## bare Cu(111) surface, surface Cu atom (bonded to 9 Cu, and to C of the adsorbate; 0.1 Å above the adsorbate-free surface's top heavy atom; one of 3 alike) beside the adsorbed product of the step Mo(CO)6 → Mo(CO)5* + CO*, coverage = 1.14/nm2
r2SCAN+rVV10 results
remark: the product may have lower forms
smallest bonded Cu–Cu distance: 2.50 Å
longest Cu–Cu bond: 2.56 Å
length of the Cu-C bond to the adsorbed species: 2.02 Å